Ni4Cu5 (No. 139)
functional: LDA
remark: doubtful: it includes the strain energy of another functional's geometry
formation enthalpy: 0.0 eV atom⁻¹

As4Te3 (No. 166)
functional: r2SCAN
volume: 27 Å^3/atom

C16H12N8Se2 (No. 2)
functional: r²SCAN+D3(BJ)-ATM
formation enthalpy: 0.1 eV atom⁻¹

Sr3Ta2ZrO9 (No. 164)
functional: rev-vdW-DF2
DOS near E_F (about ±0.4 eV): 0.211 states/eV per atom

LiAg2TaSe4 (No. 82), uniaxial [100] strain of -4.5%, laterally clamped
functional: SCAN0
computed minimum direct energy gap: 3.385 eV

LiGaMn2O6 (No. 146), FM ordering
functional: r2SCAN
volume: 9 Å^3/atom

CsMg3ZnNAs2 (No. 25)
functional: TPSS
remark: doubtful: the gap is so narrow that the bands may be crossed or inverted
computed minimum direct energy gap: 0.223 eV

Cs2InF5 (No. 123), biaxially strained by +1.5% in the (001) plane, cell otherwise fixed
functional: RS-DDH
computed minimum direct energy gap: 9.842 eV